r2SCAN molecular dynamics run on AlN(10-10), with one OH on each top Al and one H on each top N, recoil ejection of Al(OH) from the surface, kick along the outward normal to the group Al(OH) as a whole, which has 3 Al-N bonds to the surface and whose Al lies 2.16 Å below the highest atom, 0.93 nm² cell at 0 K, one trajectory after a recoil of 15.55 eV finished: force on the Al(OH) group directed back towards the surface at 79.76 fs = 0.59 eV/Å, force on the Al(OH) group directed back towards the surface at 104.53 fs = 0.02 eV/Å